First-principles data

[GLLB-SC] BiSbSe3 [R3m] (remark: doubtful: the gap is so narrow that the bands may be inverted): CBM effective mass = 0.11 m₀
[LAK] ordered In0.5Ga0.5AlO3 [Cm]: CBM effective mass = 0.32 m₀
[r²SCAN+rVV10] ordered W0.5Mo0.5Se1.5Te0.5 [Pmn2_1] (remark: doubtful): CBM effective mass = 0.46 m₀
[PBE+D3(BJ)] Bi2Te2Se [R-3m], sheet, 1L: CBM effective mass = 0.09 m₀
[DFT (LDA)] ordered CdS0.25Te0.5Se0.25 [Pmm2]: CBM effective mass = 0.05 m₀
[DFT (LDA)] ordered CuBr0.75Cl0.25 [P-43m]: CBM effective mass = 0.19 m₀
[vdW-DF-C09] HfGe2N4 [Fd-3m]: CBM effective mass = 0.66 m₀
[PBE+D3(BJ)] Ba2LaSbO6 [C2/m]: CBM effective mass = 0.52 m₀
[DFT-PBEsol] LiCuClBr [P3m1]: CBM effective mass = 0.30 m₀
[r²SCAN+rVV10] ZrTiN2O [Cc]: CBM effective mass = 1.34 m₀
[PBE+D3(BJ)] ordered W0.5Mo0.5S0.5Se1.5 [Pmn2_1], sheet, 1L (remark: doubtful): CBM effective mass = 0.51 m₀
[PBE+rVV10L] zinc metastannate (ZnSnO3) [C2/m]: CBM effective mass = 0.24 m₀
[MS2] Pt3Se2S4, sheet: CBM effective mass = 0.38 m₀
[rev-vdW-DF2] B2CSe [R3m] (remark: doubtful): CBM effective mass = 0.50 m₀
[PBE+D3] berndtite (tin disulfide) [P-3m1]: CBM effective mass = 0.38 m₀
[DFT (LDA)] Ag4GeCS6 [Cm]: CBM effective mass = 0.48 m₀
[r²SCAN+D3(BJ)] Ge2CO2 [I-4m2], sheet, 2-layer: CBM effective mass = 0.32 m₀
[DFT-PBE] Zr3SiGe2N8 [C2]: CBM effective mass = 0.60 m₀
[DFT (LDA)] 1T-hafnium disulfide [P-3m1], sheet, 3-layer: CBM effective mass = 0.43 m₀
[optB88-vdW] 2H-tungsten ditelluride, sheet, 2-layer: CBM effective mass = 0.48 m₀
[r²SCAN+D3(BJ)] ordered MoS1.5Se0.5 [Pm], sheet, 1L: CBM effective mass = 0.46 m₀
[DFT-PBE] ScZnAlO4 [R3m]: CBM effective mass = 0.41 m₀
[DFT-PBE] BaSrHfSnO6 [I-4]: CBM effective mass = 0.38 m₀
[DFT-r2SCAN] CdCoC2O6 [R-3]: CBM effective mass = 2.66 m₀
[DFT-PBEsol] LuGaO3 [R3c]: CBM effective mass = 0.37 m₀
[DFT-PBEsol] ScIn4AlN6 [Pm]: CBM effective mass = 0.13 m₀
[GLLB-SC] GeSnSiN4 [Pm]: CBM effective mass = 0.29 m₀
[DFT-PBE] lutetium niobate (LuNbO4) [P2/c]: CBM effective mass = 2.44 m₀
[DFT-PBEsol] ordered MgSn0.25Ge0.25Si0.5N2 [P1]: CBM effective mass = 0.29 m₀
[GFN1-xTB (tight binding)] SnSi7C8 [F-43m]: CBM effective mass = 0.45 m₀
[SCAN] ScIn2AlGa2N6 [Cm]: CBM effective mass = 0.18 m₀
[r²SCAN+D3(BJ)] ordered Mo0.25W0.75S2 [R3m]: CBM effective mass = 0.64 m₀